ZrNb3V7Mo (R3m); DFT-r2SCAN; D_calc 7.28 g/cm^3; cohesion energy 5.30 eV atom⁻¹; DOS at EF 1.414 per eV per atom
Mg2CdSeS2 (Cmc21); r2SCAN+rVV10; D_calc 3.45 g/cm^3; energy relative to the most stable decomposition products 59 meV/atom; cohesion energy 3.62 eV atom⁻¹
CrGe2 (chromium germanide) (I4/mmm, No. 139); DFT-r2SCAN; D_calc 7.11 g/cm^3; energy relative to the most stable decomposition products 212 meV/atom; cohesion energy 3.54 eV atom⁻¹; DOS at EF 0.47 per eV per atom
CoRh5V6O24 (cobalt rhodium vanadium oxide) (P1, No. 1); r2SCAN+U; D_calc 5.65 g/cm^3; energy relative to the most stable decomposition products 32 meV/atom; DOS at EF 0.22 per eV per atom
rocksalt ScSb (Fm-3m, No. 225); r2SCAN+rVV10; D_calc 5.50 g/cm^3; energy relative to the most stable decomposition products -199 meV/atom; cohesion energy 4.64 eV atom⁻¹; DOS at EF 0.15 per eV per atom; vs experimental value: cohesive energy 774 kJ/mol (heats of formation)
CrWMo2S8 (Cmcm); HSE06+D3; D_calc 5.73 g/cm^3; energy relative to the most stable decomposition products 128 meV/atom
Rb2BaSnTe4 (rubidium barium tin telluride) (P2_12_12, No. 18); r2SCAN+rVV10; D_calc 4.84 g/cm^3; energy relative to the most stable decomposition products 6 meV/atom; cohesion energy 3.33 eV atom⁻¹
MnCoNiSi (manganese cobalt nickel silicide) (F-43m, No. 216); DFT-r2SCAN; D_calc 7.30 g/cm^3; energy relative to the most stable decomposition products 43 meV/atom; cohesion energy 4.78 eV atom⁻¹; DOS at EF 0.34 per eV per atom